Computed values

* Mo5As4 in I4/m: the RPA on a reaction (on r2SCAN's orbitals) energy released on reaction with solid S (RPA) 1.25 eV per S atom
* YCuAl in P-62m: the RPA on a reaction (on r2SCAN's orbitals) energy released on reaction with solid S (RPA) 3.74 eV per S atom
* Cu8Ga in I4/mmm: the RPA on a reaction (on r2SCAN's orbitals) energy released on reaction with solid S (RPA) 1.21 eV per S atom
* MoNiP in P-62m: the RPA on a reaction (on r2SCAN's orbitals) energy released on reaction with solid S (RPA) 1.18 eV per S atom
* ZrCuSn in Pnma: the RPA on a reaction (on r2SCAN's orbitals) energy released on reaction with solid S (RPA) 2.35 eV per S atom
* HfCuGa in P63/mmc: the RPA on a reaction (on r2SCAN's orbitals) energy released on reaction with solid S (RPA) 2.53 eV per S atom